Simulation summary

NiPtF6 (R-3, rhombohedral) was studied in AM05 (remark: doubtful: the cell and its end members may not have kept one structure), where its ΔH_mix relative to PtF3 (R-3c) and NiF3 (R-3c) equals -142.1 meV per atom.